Simulation summary

Calculations on a CuBaSF(100) slab [P4/nmm] (CuBaSF-terminated, with CuBaSF beneath, from the bulk band edges) with HSE06 yield an ionisation energy of 3.7 eV.
Calculations on the point defect Cd_Tl in TlCdN₃O₆ [R3] with r2SCAN with HSE06 band edges yield an E_ZPL (hole capture, initial charge 0) of 2.59 eV, a lattice relaxation energy for hole capture by the 0 charge state of 1.29 eV, a mean phonon energy of the q → q + 1 hole-capture transition with q = 0 of 44 meV, a classical hole capture barrier from the configuration coordinate diagram (initial charge 0) of 0.33 eV, a peak photon energy emitted if hole capture by the 0 charge state is radiative of 1.31 eV and a luminescence band width at 300 K for capture of a hole by the defect with charge 0 of 0.67 eV.
With r2SCAN+rVV10 with HSE06 band edges, we obtain for F on S's site in K2AgSbS4 [Pnn2] (site 4c at 0.04 0.8 0.32, in the growth that favours it most) a ΔH_f (E_F = E_VBM + E_g/2) of 0.91 eV.
With r2SCAN+rVV10, we obtain for an AlBiS₃(001) slab [P2₁/c] (Bi-terminated, with S and S beneath) a shift of the outer Bi atoms toward the vacuum, relative to the slab midplane of -0.13 Å.